Computed values

wurtzite aluminum nitride, Sn on the Al site, 0 charge state, S = 1/2, symmetry close to Cs by HSE06 (remark: this charge is never the stable one) → N↑ − N↓ summed over all Al atoms 0.14 electrons, N↑ − N↓ summed over all N atoms 0.59 electrons, N↑ − N↓ summed over all Sn atoms 0.26 electrons